Q: What does rev-vdW-DF2 give for the reaction Al(acac)(CH3)* → Al(acac)* + CH3* on Al/Ni-terminated NiAl(110) (acac: acetylacetonate) (remark: this method puts whole depositions too far uphill)?
A: The reaction energy (each species adsorbed separately) is 0.62 eV.

Q: What does vdW-DF2 give for BCl3(ads) on clean Mo(110) (coverage 0.89 per nm², intact) (remark: at best metastable, as a reacted form is lower in r2SCAN+rVV10)?
A: The shortest bond from adsorbate B to surface Mo is 2.41 Å.

Q: What does optB88-vdW//r2SCAN+rVV10 give for the reaction O-H* + AlMe3 → O-AlMe2* + CH4 (AlMe3 = trimethylaluminium) on a-HfO2 with an OH site density of 6.7 sites/nm² (1.19 nm² cell) (remark: r2SCAN+rVV10 missed its lab check on barriers; one patch of a glass that a learned potential made)?
A: The activation barrier (from the adsorbed state) is 0.36 eV and the transition-state energy (relative to the separated reactants) is -1.22 eV.

Task: estimate the DFT (r2SCAN) result for sulfur substituting for silicon in 4H-SiC [P63mc, No. 186] (4H polytype, charge -2, on the Si site with 4 C at 1.88 to 1.89 Å) (remark: such values missed their lab check).
Answer: initial-state C 1s binding-energy shift from the perfect crystal (one atom 2.7 Å from the defect's centre) -2.31 eV, initial-state Si 2p binding-energy shift from the perfect crystal (mean over 2 atoms 3.1 Å from the defect's centre, the 3rd highest in value of 3 sorts there) -0.70 eV, initial-state Si 2p binding-energy shift from the perfect crystal (one atom 3.1 Å from the defect's centre, the 2nd highest in value of 3 sorts there) -0.57 eV, initial-state Si 2p binding-energy shift from the perfect crystal (one atom 3.1 Å from the defect's centre, the highest in value of 3 sorts there) -0.51 eV, initial-state C 1s binding-energy shift from the perfect crystal (one atom 3.1 Å from the defect's centre) -0.62 eV and initial-state C 1s binding-energy shift from the perfect crystal (mean over 2 atoms 3.2 Å from the defect's centre) -0.65 eV

Q: What does B3LYP-D4/C-PCM give for TS1 for Ga–As cleavage by H3PO4 in the GaAs cluster model Ga(OH)2(H2O)-AsH2 in aqueous solution (no further explicit waters, etchant at 1 mol/L, a path on which the metal first binds the new group; at this point: Ga-O forms)?
A: The Ga-As distance (bond to the leaving group) is 2.408 Å, the magnitude of the imaginary frequency is 69 cm-1, the Ga-O distance (forming bond) is 2.887 Å and the angle between the forming bond and the bond to the leaving group is 82 degrees.

Q: What does HISS + transition-state theory with r2SCAN prefactors give for H interstitial in amorphous In-Ga-Zn-O (In:Ga:Zn = 2:2:1) (remark: a learned potential made the glass; the activation energy is too high, to judge by measurements)?
A: The standard deviation over samples of the activation energy of the defect's diffusivity (charge +1, 100 to 400 °C) is 0.17 eV.

Q: What does r2SCAN+rVV10 give for single Mn atom on free-standing ML 1H-WS2 with an in-plane S divacancy, both vacancies in the top face at adjacent sites (remark: this method missed its lab check)?
A: The binding energy (at its deepest site, against the free atom, positive if bound) is 3.25 eV, the energy relative to the free atom (at the transition state for passing through) is 0.86 eV, the energy relative to bulk Mn (at its deepest site) is 0.21 eV, the energy relative to bulk Mn (at the transition state for passing through) is 4.32 eV, the energy relative to an adatom on the pristine sheet (at its deepest site) is -2.62 eV and the energy relative to an adatom on the pristine sheet (at the transition state for passing through) is 1.49 eV.

Q: What does PBE0-D3(BJ)//ωB97X-D3(BJ) give for the gas-phase dissociative ionization e⁻ + AlH2(vinyl) → AlH2 + C2H3⁺ + 2 e⁻ (remark: not checked against measurements)?
A: The thermochemical threshold energy at 0 K is 12.42 eV.

Q: What does DFT-PBEsol give for the Σ51 (1 1 10)[1-10] symmetric tilt grain boundary in bcc Nb (remark: not checked against measurements)?
A: The work of separation is 4.48 J/m².

Q: What does r2SCAN with HSE06 band edges give for beryllium substituting for aluminum in monoclinic ScAl7N8 [Cm, No. 8] (an ordered alloy, on the 2a site with 4 N neighbours at a mean 1.91 Å) (remark: this method missed its lab check)?
A: The highest stable charge is 1 e and the lowest stable charge is -1 e.

Task: estimate the HSE06 on r2SCAN+rVV10 geometries result for monoclinic (P21/c) Hf0.5Zr0.5O2 with Gd on 6.25% of the cation sites and compensating vacancies on 1.56% of the O sites (clamped to the polar phase's (001) plane at +1% biaxial strain, in its own lowest orientation, one quasi-random Hf15Zr15Gd2O63 cell) (remark: not checked against measurements).
Answer: energy relative to the polar Pca21 film -46.0 meV per formula unit

Task: estimate the r2SCAN-D4//ωB97X-D3(BJ) result for the process e⁻ + CH3CHF2 → CHF2 + CH3⁻ (dissociative attachment, gas phase) (parent molecule: 1,1-difluoroethane) (remark: not checked against measurements).
Answer: thermochemical threshold energy at 0 K 3.89 eV

Q: What does scalar-relativistic r2SCAN give for the Mo + Sb system (two neutral atoms in free space) (lowest electronic state found)?
A: The highest occupied orbital energy (1.4 Å apart) is -3.76 eV, the highest occupied orbital energy (1.5 Å apart) is -3.62 eV, the highest occupied orbital energy (1.6 Å apart) is -3.61 eV, the highest occupied orbital energy (1.8 Å apart) is -4.47 eV, the highest occupied orbital energy (2 Å apart) is -5.00 eV and the highest occupied orbital energy (2.2 Å apart) is -5.19 eV.

Q: What does DFT (r2SCAN) give for a Zn atom (bonded to 4 O; 3.99 Å from the defect) at an O vacancy (charge +2; the missing O was bonded to 4 Zn; nearest metals Zn at 2.1 Å, Zn at 2.5 Å, Zn at 2.6 Å, Zn at 2.7 Å and Zn at 3.7 Å) in amorphous In-Zn oxide (In:Zn = 1:5) (remark: such values missed their lab check; a learned potential made the glass; includes a lasting rearrangement of the glass)?
A: The quadrupole coupling C_Q of ⁶⁷Zn is -24.8 MHz and the field-gradient asymmetry η is 0.27.

Task: estimate the optB88-vdW//rev-vdW-DF2 result for the reaction iPr-amd* + H2O* → HiPr-amd* + OH* on Cu(111) (HiPr-amd: N,N'-diisopropylacetamidine, iPr-amd: N,N'-diisopropylacetamidinate) (remark: not checked against measurements).
Answer: reaction energy (each species adsorbed separately) -0.21 eV

Task: estimate the r2SCAN+rVV10 result for the reaction Ru(C6H6)(chd) → C12H13Ru* + H* (by C-H scission; Ru(C6H6)(chd) = (benzene)(1,3-cyclohexadiene)ruthenium) at a full inhibitor layer of acetylacetone (enol) (bound by Hacac → C5H7O2* + ½ H2; 2.5 per nm²) on bare ruthenium(0001) (1.57 nm² cell) (remark: an unconfirmed saddle; the inhibitors move aside, over an unknown barrier).
Answer: reacting C-H distance at the transition state 1.53 Å, reacting H-Ru distance at the transition state 2.24 Å and reacting C-Ru distance at the transition state 2.14 Å

Task: estimate the r2SCAN with HSE06 band edges result for vanadium substituting for germanium in zinc blende GeSi (in the growth that favours it most, with chemical potentials relative to the elements of -1.39 eV for V and 0 eV for Ge) (remark: not checked against measurements).
Answer: formation energy with Fermi level at valence band top (charge 0) 3.92 eV, formation energy with Fermi level at valence band top (charge -1) 4.04 eV, formation energy with Fermi level at valence band top (charge -2) 5.57 eV and formation energy with Fermi level in mid gap 3.49 eV

Task: estimate the DFT (r2SCAN) result for boron displaced off-center from the rhodium lattice site in orthorhombic RhSi [Pnma, No. 62] (remark: not checked against measurements).
Answer: formation energy relative to that of B's most stable site (extreme Rh-rich limit, where a native defect costs no energy) 5.09 eV, formation energy relative to that of B's most stable site (extreme Si-rich limit, where a native defect costs no energy) 0.23 eV and formation energy relative to that of B's most stable site (chemical potentials midway between their two extremes) 1.99 eV

Task: estimate the ωB97X-D3(BJ) result for gaseous Pd(CO)2 (name: dicarbonylpalladium).
Answer: Hirshfeld charge on the Pd atom 0.17 e and Hirshfeld charge on each carbonyl ligand -0.09 e

Task: estimate the RPBE//rev-vdW-DF2 result for the surface step AlH2(acac)* → AlH2* + acac* on the Ir(111) surface (acac: acetylacetonate) (remark: this method puts whole depositions too far uphill; a bond is so stretched that an adsorbate may be little more than its pieces).
Answer: reaction energy (each species adsorbed separately) 2.29 eV

Q: What does PBEsol ΔSCF on r2SCAN+rVV10 geometries give for an O atom (bonded to 3 Ti of the surface) of adsorbed atomic O on O-terminated TiN(111) (1 ML of O on the sites of the next N layer, with H on one third of the O atoms) (coverage 1.08 per nm²) (remark: not checked against measurements; an idealized termination; a bond of the surface opens)?
A: The core-level O 1s binding-energy shift (relative to O bonded to 2 H in gaseous H2O, after adding the adsorbate-free surface's work function) is -5.59 eV.

Task: estimate the DFT (r2SCAN) result for substitutional S on Si sites at the (131) twin boundary of C54-TiSi2 (substituting for Si 0.5 Å from the boundary plane, one solute atom per 0.73 nm², with a the shortest axis and c the longest) (remark: not checked against measurements).
Answer: segregation energy from a substitutional site in bulk TiSi2 (negative if bound) -0.05 eV

Task: estimate the hybrid DFT (HSE06) result for an O vacancy occupied by two H in amorphous In-Zn oxide with In:Zn = 1:2 (mean over sites) (remark: a learned potential made the glass; not checked against measurements).
Answer: lowest single-hop barrier (charge 0, H moves among the metals) 0.69 eV

Task: estimate the DFT-PBEsol result for ZrO2 in the tetragonal P42/nmc structure with Er replacing 6.25% of the cations, charge-balanced by vacancies on 1.56% of the O sites (clamped to the polar phase's (111) plane at -2% biaxial strain, in its own lowest orientation, one quasi-random Zr30Er2O63 cell) (remark: not checked against measurements).
Answer: mean optical permittivity 5.48